Hg2Zn2S3Te (P3m1, trigonal)
functional: Stillinger-Weber (force field)
remark: without LO-TO splitting
top optical phonon: 444 cm⁻¹